Formula; Symmetry; Case; Method; Result
Nb4RuAlC2; No. 187; -; HSE12s; density of states within about 0.2 eV of the Fermi level 0.378 states/eV per atom
La2CuAu; No. 166; in the La2PtAu lattice; WC; "density of states within about 0.2 eV of the Fermi level 1.685 states/eV per atom; mean Fermi velocity 2.046 10⁵ m/s"